## centrosymmetric orthorhombic (Pbcn) Hf0.5Zr0.5O2 with Sc dopants on 6.25% of the metal sites and dopant-compensating vacancies on 1.56% of the O sites, epitaxially strained to the (001) plane of the polar phase at -2% biaxial strain, in its own lowest-energy orientation, single Hf15Zr15Sc2O63 SQS
r2SCAN+rVV10 results
remark: not checked against measurements
min(a_pc, b_pc, c_pc): 4.939 Å
intermediate pseudocubic lattice parameter: 5.136 Å
max(a_pc, b_pc, c_pc): 5.684 Å

## monoclinic ZrO2, space group P21/c, doped with barium (6.25% of cation sites) and containing 3.12% compensating oxygen vacancies, epitaxially strained to the (111) plane of the polar phase at +2% biaxial strain, in its own lowest-energy orientation, single Zr30Ba2O62 SQS
GGA-PBEsol results
remark: not checked against measurements
min(a_pc, b_pc, c_pc): 4.984 Å
intermediate pseudocubic lattice parameter: 5.174 Å
max(a_pc, b_pc, c_pc): 5.356 Å

## Al/Ta co-substituted HfO2 (monoclinic, P21/c) with cation fractions of 3.12% and 3.12%, respectively, fully relaxed, single Hf30AlTaO64 SQS
DFT-LDA results
remark: not checked against measurements
min(a_pc, b_pc, c_pc): 5.035 Å
intermediate pseudocubic lattice parameter: 5.117 Å
max(a_pc, b_pc, c_pc): 5.213 Å

## (Gd, Ta):Hf0.5Zr0.5O2, antipolar orthorhombic Pbca, Gd/(all cations) = 3.12%, Ta/(all cations) = 3.12%, fully relaxed, single Hf15Zr15GdTaO64 SQS
DFT-LDA results
remark: not checked against measurements
min(a_pc, b_pc, c_pc): 4.975 Å
intermediate pseudocubic lattice parameter: 5.023 Å
max(a_pc, b_pc, c_pc): 5.198 Å

## antipolar Pbca phase of Hf0.5Zr0.5O2 with 6.25% of the cations replaced by Gd, another 3.12% by Si and 1.56% of the O atoms removed for charge compensation, fully relaxed, single Zr15Hf14Gd2SiO63 SQS
r²SCAN results
remark: not checked against measurements
min(a_pc, b_pc, c_pc): 5.057 Å
intermediate pseudocubic lattice parameter: 5.110 Å
max(a_pc, b_pc, c_pc): 5.252 Å

## tetragonal (P42/nmc) Hf0.5Zr0.5O2 with Pb on 6.25% of the cation sites and compensating vacancies on 3.12% of the O sites, stress-free, one quasi-random Hf15Zr15Pb2O62 cell
r²SCAN results
remark: not checked against measurements; the tetragonal cell is distorted, and is tetragonal only on average
min(a_pc, b_pc, c_pc): 5.128 Å
intermediate pseudocubic lattice parameter: 5.138 Å
max(a_pc, b_pc, c_pc): 5.196 Å

## La-doped tetragonal (P42/nmc) ZrO2 with La on 6.25% of cation sites and compensating vacancies on 1.56% of O sites, epitaxially strained to the (001) plane of the polar phase at 0% biaxial strain, in its own lowest-energy orientation, single Zr30La2O63 SQS
DFT-LDA results
remark: not checked against measurements
min(a_pc, b_pc, c_pc): 5.041 Å
intermediate pseudocubic lattice parameter: 5.058 Å
max(a_pc, b_pc, c_pc): 5.239 Å

## antipolar orthorhombic (Pbca) Hf0.5Zr0.5O2 doped with 6.25 cat.% La, charge-compensated by oxygen vacancies on 1.56% of the O sites, epitaxially strained to the (111) plane of the polar phase at -2% biaxial strain, in its own lowest-energy orientation, single Hf15Zr15La2O63 SQS
r2SCAN+rVV10 results
remark: not checked against measurements
min(a_pc, b_pc, c_pc): 5.003 Å
intermediate pseudocubic lattice parameter: 5.067 Å
max(a_pc, b_pc, c_pc): 5.234 Å

## antipolar Pbca phase of ZrO2 with 6.25% of the cations replaced by Gd, another 6.25% by Sc and 3.12% of the O atoms removed for charge compensation, fully relaxed, single Zr28Gd2Sc2O62 SQS
GGA-PBEsol results
remark: not checked against measurements
min(a_pc, b_pc, c_pc): 5.065 Å
intermediate pseudocubic lattice parameter: 5.104 Å
max(a_pc, b_pc, c_pc): 5.233 Å

## antipolar o-ZrO2 (Pbca) with Ce substituted at 6.25% of the cation sites, epitaxially strained to the (111) plane of the polar phase at -1% biaxial strain, in its own lowest-energy orientation, single Zr30Ce2O64 SQS
GGA-PBEsol results
remark: not checked against measurements
min(a_pc, b_pc, c_pc): 5.043 Å
intermediate pseudocubic lattice parameter: 5.078 Å
max(a_pc, b_pc, c_pc): 5.244 Å

## (Lu, Nb):HfO2, antipolar orthorhombic Pbca, Lu/(all cations) = 6.25%, Nb/(all cations) = 6.25%, fully relaxed, single Hf28Lu2Nb2O64 SQS
r2SCAN+rVV10 results
remark: not checked against measurements
min(a_pc, b_pc, c_pc): 4.995 Å
intermediate pseudocubic lattice parameter: 5.053 Å
max(a_pc, b_pc, c_pc): 5.221 Å

## non-polar orthorhombic (Pbcn) HfO2 with Sn on 6.25% of the cation sites and uncompensated vacancies on 3.12% of the O sites, stress-free, one quasi-random Hf30Sn2O62 cell
r2SCAN+rVV10 results
remark: not checked against measurements
min(a_pc, b_pc, c_pc): 4.905 Å
intermediate pseudocubic lattice parameter: 5.195 Å
max(a_pc, b_pc, c_pc): 5.694 Å

## Lu-doped tetragonal (P42/nmc) Hf0.5Zr0.5O2 with Lu on 6.25% of cation sites and compensating vacancies on 1.56% of O sites, epitaxially strained to the (111) plane of the polar phase at +2% biaxial strain, in its own lowest-energy orientation, single Hf15Zr15Lu2O63 SQS
r2SCAN+rVV10 results
remark: not checked against measurements; the tetragonal cell is distorted, and is tetragonal only on average
min(a_pc, b_pc, c_pc): 5.116 Å
intermediate pseudocubic lattice parameter: 5.121 Å
max(a_pc, b_pc, c_pc): 5.206 Å

## tetragonal (P42/nmc) ZrO2 with La on 12.5% of the cation sites, Ce on 6.25% of the cation sites and compensating vacancies on 3.12% of the O sites, stress-free, one quasi-random Zr26La4Ce2O62 cell
GGA-PBEsol results
remark: not checked against measurements; the tetragonal cell is distorted, and is tetragonal only on average
min(a_pc, b_pc, c_pc): 5.166 Å
intermediate pseudocubic lattice parameter: 5.193 Å
max(a_pc, b_pc, c_pc): 5.208 Å

## monoclinic ZrO2, space group P21/c, doped with yttrium (6.25% of cation sites) and containing 1.56% compensating oxygen vacancies, epitaxially strained to the (111) plane of the polar phase at +1% biaxial strain, in its own lowest-energy orientation, single Zr30Y2O63 SQS
r2SCAN+rVV10 results
remark: not checked against measurements
min(a_pc, b_pc, c_pc): 4.985 Å
intermediate pseudocubic lattice parameter: 5.124 Å
max(a_pc, b_pc, c_pc): 5.323 Å

## Mg-doped tetragonal (P42/nmc) ZrO2 with Mg on 3.12% of cation sites and compensating vacancies on 1.56% of O sites, epitaxially strained to the (001) plane of the polar phase at -1% biaxial strain, in its own lowest-energy orientation, single Zr31MgO63 SQS
r2SCAN+rVV10 results
remark: not checked against measurements
min(a_pc, b_pc, c_pc): 5.008 Å
intermediate pseudocubic lattice parameter: 5.096 Å
max(a_pc, b_pc, c_pc): 5.209 Å

## centrosymmetric orthorhombic (Pbcn) HfO2 with Ba dopants on 3.12% of the metal sites and dopant-compensating vacancies on 1.56% of the O sites, fully relaxed, single Hf31BaO63 SQS
r²SCAN results
remark: not checked against measurements
min(a_pc, b_pc, c_pc): 4.923 Å
intermediate pseudocubic lattice parameter: 5.241 Å
max(a_pc, b_pc, c_pc): 5.738 Å

## Al/Ta co-doped orthorhombic Pbcn Hf0.5Zr0.5O2 with 12.5% Al and 12.5% Ta on the cation sites, fully relaxed, single Hf12Zr12Al4Ta4O64 SQS
r²SCAN results
remark: not checked against measurements
min(a_pc, b_pc, c_pc): 4.862 Å
intermediate pseudocubic lattice parameter: 5.143 Å
max(a_pc, b_pc, c_pc): 5.665 Å

## (Y, Ta):ZrO2, antipolar orthorhombic Pbca, Y/(all cations) = 12.5%, Ta/(all cations) = 12.5%, fully relaxed, single Zr24Y4Ta4O64 SQS
DFT-LDA results
remark: not checked against measurements
min(a_pc, b_pc, c_pc): 4.999 Å
intermediate pseudocubic lattice parameter: 5.046 Å
max(a_pc, b_pc, c_pc): 5.213 Å

## Y,F-codoped monoclinic ZrO2 (P21/c) with Y on 3.12% of cation sites and F on 1.56% of anion sites, fully relaxed, single Zr31YO63F SQS
HSE results
remark: not checked against measurements
min(a_pc, b_pc, c_pc): 5.163 Å
intermediate pseudocubic lattice parameter: 5.202 Å
max(a_pc, b_pc, c_pc): 5.334 Å

## titanium-doped HfO2, monoclinic P21/c polymorph, 12.5% cation-site doping, epitaxially strained to the (001) plane of the polar phase at +2% biaxial strain, in its own lowest-energy orientation, single Hf28Ti4O64 SQS
GGA-PBEsol results
remark: not checked against measurements
min(a_pc, b_pc, c_pc): 5.077 Å
intermediate pseudocubic lattice parameter: 5.078 Å
max(a_pc, b_pc, c_pc): 5.312 Å

## Er-doped tetragonal (P42/nmc) HfO2 with Er on 6.25% of cation sites and compensating vacancies on 1.56% of O sites, epitaxially strained to the (111) plane of the polar phase at 0% biaxial strain, in its own lowest-energy orientation, single Hf30Er2O63 SQS
GGA-PBEsol results
remark: not checked against measurements; the tetragonal cell is distorted, and is tetragonal only on average
min(a_pc, b_pc, c_pc): 5.075 Å
intermediate pseudocubic lattice parameter: 5.085 Å
max(a_pc, b_pc, c_pc): 5.154 Å

## cerium-doped HfO2, monoclinic P21/c polymorph, 12.5% cation-site doping, epitaxially strained to the (001) plane of the polar phase at 0% biaxial strain, in its own lowest-energy orientation, single Hf28Ce4O64 SQS
r2SCAN+rVV10 results
remark: not checked against measurements
min(a_pc, b_pc, c_pc): 5.073 Å
intermediate pseudocubic lattice parameter: 5.272 Å
max(a_pc, b_pc, c_pc): 5.293 Å

## P42/nmc ZrO2 containing 6.25 cation% Y, 6.25 cation% Ga and compensating vacancies on 3.12% of O sites, fully relaxed, single Zr28Y2Ga2O62 SQS
HSE results
remark: not checked against measurements
min(a_pc, b_pc, c_pc): 5.083 Å
intermediate pseudocubic lattice parameter: 5.122 Å
max(a_pc, b_pc, c_pc): 5.125 Å

## tetragonal (P42/nmc) ZrO2 with Mg on 3.12% of the cation sites and compensating vacancies on 1.56% of the O sites, stress-free, one quasi-random Zr31MgO63 cell
r²SCAN results
remark: not checked against measurements
min(a_pc, b_pc, c_pc): 5.092 Å
intermediate pseudocubic lattice parameter: 5.092 Å
max(a_pc, b_pc, c_pc): 5.209 Å

## (Lu, Ta):Hf0.5Zr0.5O2, antipolar orthorhombic Pbca, Lu/(all cations) = 3.12%, Ta/(all cations) = 3.12%, fully relaxed, single Hf15Zr15LuTaO64 SQS
r2SCAN+rVV10 results
remark: not checked against measurements
min(a_pc, b_pc, c_pc): 5.013 Å
intermediate pseudocubic lattice parameter: 5.067 Å
max(a_pc, b_pc, c_pc): 5.239 Å

## polar Pca2₁ ZrO2 containing Gd on 6.25% of cation sites together with compensating O-site vacancies on 1.56% of O sites, epitaxially strained to the (111) plane of the polar phase at -1% biaxial strain, in its own lowest-energy orientation, single Zr30Gd2O63 SQS
r²SCAN results
remark: not checked against measurements
min(a_pc, b_pc, c_pc): 5.089 Å
intermediate pseudocubic lattice parameter: 5.129 Å
max(a_pc, b_pc, c_pc): 5.266 Å

## tetragonal P42/nmc ZrO2 co-doped with Ga on 3.12% of cation sites and F on 1.56% of anion sites, fully relaxed, single Zr31GaO63F SQS
GGA-PBEsol results
remark: not checked against measurements
min(a_pc, b_pc, c_pc): 5.067 Å
intermediate pseudocubic lattice parameter: 5.067 Å
max(a_pc, b_pc, c_pc): 5.186 Å

## polar orthorhombic (Pca21) ZrO2 with Sr on 3.12% of the cation sites and compensating vacancies on 1.56% of the O sites, clamped to the polar phase's (001) plane at +3% biaxial strain, in its own lowest orientation, one quasi-random Zr31SrO63 cell
r²SCAN results
remark: not checked against measurements
min(a_pc, b_pc, c_pc): 4.998 Å
intermediate pseudocubic lattice parameter: 5.230 Å
max(a_pc, b_pc, c_pc): 5.456 Å

## monoclinic (P21/c) HfO2 with Y on 12.5% of the cation sites, Si on 6.25% of the cation sites and compensating vacancies on 3.12% of the O sites, stress-free, one quasi-random Hf26Y4Si2O62 cell
DFT-LDA results
remark: not checked against measurements
min(a_pc, b_pc, c_pc): 5.141 Å
intermediate pseudocubic lattice parameter: 5.143 Å
max(a_pc, b_pc, c_pc): 5.217 Å

## germanium-doped tetragonal-phase ZrO2 (P42/nmc), doping level 6.25% of cation sites, epitaxially strained to the (001) plane of the polar phase at +3% biaxial strain, in its own lowest-energy orientation, single Zr30Ge2O64 SQS
r2SCAN+rVV10 results
remark: not checked against measurements; the tetragonal cell is distorted, and is tetragonal only on average
min(a_pc, b_pc, c_pc): 5.070 Å
intermediate pseudocubic lattice parameter: 5.193 Å
max(a_pc, b_pc, c_pc): 5.455 Å

## monoclinic HfO2, space group P21/c, doped with gadolinium (6.25% of cation sites) and containing 1.56% compensating oxygen vacancies, epitaxially strained to the (111) plane of the polar phase at +1% biaxial strain, in its own lowest-energy orientation, single Hf30Gd2O63 SQS
DFT-LDA results
remark: not checked against measurements; the monoclinic phase is strongly distorted
min(a_pc, b_pc, c_pc): 5.052 Å
intermediate pseudocubic lattice parameter: 5.144 Å
max(a_pc, b_pc, c_pc): 5.344 Å